DFT results

Formula & Space group & Functional & Result \\
\hline
YMn6As4 & P-6m2 & r²SCAN & 4d orbital population per Y atom (occupied states) 2.2; 3d orbital population per Mn atom (occupied states) 5.6; centre of gravity of the occupied Mn 3d states with respect to the Fermi energy -3.18 eV; 4s orbital population per As atom (occupied states) 1.6; centre of gravity of the occupied As 4s states with respect to the Fermi energy -12.06 eV; 4p orbital population per As atom (occupied states) 4.2 \\
Rb3TlPu2O9 & P-3m1 & r²SCAN+U & 4p orbital population per Rb atom (occupied states) 5.9; occupied Rb 4p band center relative to the valence band maximum -9.71 eV; 6s orbital population per Tl atom (occupied states) 1.6; occupied Tl 6s band center relative to the valence band maximum -3.39 eV; 6p orbital population per Tl atom (occupied states) 0.6; occupied Tl 6p band center relative to the valence band maximum -3.53 eV \\